Within MACE-MPA-0 (machine-learned potential), inverse Heusler CoFe$_2$Ge is found to have a lowest optical-branch frequency at the BZ center (negative for an imaginary mode) of 204.7 cm^-1.
Within PET-OMat-S (machine-learned potential), IrBO$_3$ in R-3c, no. 167 is found to have a lowest optical-branch frequency at the BZ center (negative for an imaginary mode) of 210.8 cm^-1.
AlGaInN$_3$ in P3m1, no. 156 was studied in DFT-PBEsol, where its lowest optical-branch frequency at the BZ center (negative for an imaginary mode) equals 91.98 cm^-1.
Ir$_4$FeLa$_2$Si$_3$ in P-4m2, no. 115 was studied in DFT-PBEsol (remark: not the ground state), where its lowest optical-branch frequency at the BZ center (negative for an imaginary mode) equals 72.17 cm^-1.
Zr2NiGa in P4/mmm was studied in MACE-MPA-0 (machine-learned potential), where its lowest optical-branch frequency at the BZ center (negative for an imaginary mode) equals 88.35 cm^-1.
Within DFT-HSE06, Ag$_2$Lu in P6/mmm, no. 191 is found to have a lowest optical-branch frequency at the BZ center (negative for an imaginary mode) of 60.77 cm^-1.
PdCo$_4$ in R-3m, no. 166 was studied in EAM (force field), where its lowest optical-branch frequency at the BZ center (negative for an imaginary mode) equals 66.32 cm^-1.
Within PET-OMat-S+D3(BJ) (machine-learned potential), gray As in R-3m (+2.4% biaxial strain in the (0001) plane) is found to have a lowest optical-branch frequency at the BZ center (negative for an imaginary mode) of 160.6 cm^-1.
Within MACE-MPA-0 (machine-learned potential), SnZnAu2S4 in P-42c is found to have a lowest optical-branch frequency at the BZ center (negative for an imaginary mode) of -31.24 cm^-1.
Within DFT-PBEsol, Mg2ZnO3 in I4/mmm (+1% biaxial strain in the (100) plane, other dimensions held) is found to have a lowest optical-branch frequency at the BZ center (negative for an imaginary mode) of 155.4 cm^-1, a direction-averaged optical dielectric constant of 3.886 and a zero-frequency electronic refractive index (directional average) of 1.971.
Within PET-MAD-S 1.6 (machine-learned potential), InBiF$_6$ in R-3, no. 148 is found to have a lowest optical-branch frequency at the BZ center (negative for an imaginary mode) of 74.15 cm^-1.
Within DFT-PBEsol, RhCaO$_6$Br in P312, no. 149 is found to have a lowest optical-branch frequency at the BZ center (negative for an imaginary mode) of 170.6 cm^-1.
Within MACE-MPA-0 (machine-learned potential), Cd$_4$S$_2$SeTe in P3m1, no. 156 (-3% uniaxial deformation along [0001]) is found to have a lowest optical-branch frequency at the BZ center (negative for an imaginary mode) of 26.11 cm^-1.
Bi2CN2O2 in P-3m1 was studied in WC, where its lowest optical-branch frequency at the BZ center (negative for an imaginary mode) equals 63.36 cm^-1.
cupric molybdate in Cmcm, no. 63 was studied in DFT-PBEsol, where its lowest optical-branch frequency at the BZ center (negative for an imaginary mode) equals 62.92 cm^-1.
Within DFT-HSE06, CoZrLiSi in F-43m, no. 216 is found to have a lowest optical-branch frequency at the BZ center (negative for an imaginary mode) of 228.5 cm^-1.